crystal & symmetry & method & bulk modulus [GPa] \\
\hline
Cs2Tl2Pb & C2/c & r2SCAN meta-GGA & 12 \\